{"formula": "Ag with 0.14% Sn, 25 nm grains and Σ5(310) boundaries", "xc": "PBE saddles and defect formation energies, linear in coverage", "E_a of silver at the coverage reached on annealing [eV]": 0.358}
{"formula": "Ag–0.18% P with a grain size of 80 nm and Σ5(310) grain boundaries", "xc": "PBE with saddles", "E_a of silver at the coverage reached on annealing [eV]": 0.418, "solute content of the grain interiors [at%]": 0.021, "energy change upon segregation ΔE_seg [eV]": -0.698}